First-principles data

We ran the study of adsorption in HSE06 (starting from r2SCAN+rVV10's structures) on a (010) slab of monoclinic Ag2CdSnSe2S2 [Pc, monoclinic] and found that its adsorption energy of O by HSE06 is 2.53 eV, its adsorption energy of S by HSE06 is 1.02 eV and its adsorption energy of O less that of S by HSE06 is 1.51 eV.
We ran the study of adsorption in HSE06 (starting from r2SCAN's structures) on a (001) slab of orthorhombic BaCdSe2 [Pnma, orthorhombic] and found that its adsorption energy of O by HSE06 is 2.00 eV, its adsorption energy of S by HSE06 is 0.73 eV and its adsorption energy of O less that of S by HSE06 is 1.27 eV.
We ran the study of adsorption in HSE06 (starting from r2SCAN's structures) on a (101) slab of orthorhombic La2Au5Ge3 [Ibam, orthorhombic] and found that its adsorption energy of O by HSE06 is -0.19 eV.
We ran the study of adsorption in HSE06 (starting from r2SCAN's structures) on a (211) slab of cubic Nb3Ag [Pm-3n, cubic] and found that its adsorption energy of O by HSE06 is -2.86 eV.
When a (010) slab of orthorhombic Ta11Ru6Hg2 [Cmmm, orthorhombic] is calculated with the study of adsorption in HSE06 (starting from r2SCAN's structures), the adsorption energy of O by HSE06 is 2.51 eV.
We ran the study of adsorption in HSE06 (starting from r2SCAN's structures) on the (001) surface of Cu6AgAu5 [C2/m] and found that its adsorption energy of O by HSE06 is 2.10 eV, its adsorption energy of OH by HSE06 is 0.79 eV and its adsorption energy of O less that of OH by HSE06 is 1.30 eV.
We ran the study of adsorption in HSE06 (starting from r2SCAN+rVV10's structures) on a (110) slab of defect chalcopyrite cadmium indium telluride [I-4, tetragonal] and found that its adsorption energy of O by HSE06 is 1.72 eV, its adsorption energy of S by HSE06 is 0.58 eV and its adsorption energy of O less that of S by HSE06 is 1.14 eV.
We ran the study of adsorption in HSE06 (starting from r2SCAN+rVV10's structures) on the (100) surface of Ba3AlN3 [P21/c] and found that its adsorption energy of O by HSE06 is 0.39 eV, its adsorption energy of S by HSE06 is -2.14 eV and its adsorption energy of O less that of S by HSE06 is 2.54 eV.
We ran the study of adsorption in HSE06 (starting from r2SCAN's structures) on a (001) slab of tetragonal YHf2Au7 [P4/nmm, tetragonal] and found that its adsorption energy of O by HSE06 is 2.96 eV.
We ran the study of adsorption in HSE06 (starting from r2SCAN's structures) on the (0001) surface of HgAl4 [R-3m] and found that its adsorption energy of O by HSE06 is 3.15 eV.
We ran the study of adsorption in HSE06 (starting from r2SCAN's structures) on a (110) slab of orthorhombic CdIn2SiN4 [Pmn21, orthorhombic] and found that its adsorption energy of O by HSE06 is 2.40 eV, its adsorption energy of S by HSE06 is -0.44 eV and its adsorption energy of O less that of S by HSE06 is 2.84 eV.
When a (120) slab of orthorhombic BaHgSe2 [Pmc21, orthorhombic] is calculated with the study of adsorption in HSE06 (starting from r2SCAN+rVV10's structures), the adsorption energy of O by HSE06 is 1.65 eV, the adsorption energy of S by HSE06 is 0.43 eV and the adsorption energy of O less that of S by HSE06 is 1.22 eV.
We ran the study of adsorption in HSE06 (starting from r2SCAN+rVV10's structures) on a (001) slab of tetragonal HgCd2ZnTe4 [P-4m2, tetragonal] and found that its adsorption energy of O by HSE06 is 2.35 eV, its adsorption energy of S by HSE06 is 0.87 eV and its adsorption energy of O less that of S by HSE06 is 1.48 eV.
When a (010) slab of orthorhombic NiPd2Hg2Al2 [Cmmm, orthorhombic] is calculated with the study of adsorption in HSE06 (starting from r2SCAN's structures), the adsorption energy of O by HSE06 is 2.61 eV.
We ran the study of adsorption in HSE06 (starting from r2SCAN's structures) on the (11-20) surface of ZnAl4 [R-3m] and found that its adsorption energy of O by HSE06 is -1.36 eV.
We ran the study of adsorption in HSE06 (starting from r2SCAN's structures) on the (010) surface of ZnIn2GeN4 [Pc] and found that its adsorption energy of O by HSE06 is 2.15 eV, its adsorption energy of S by HSE06 is -0.36 eV and its adsorption energy of O less that of S by HSE06 is 2.50 eV.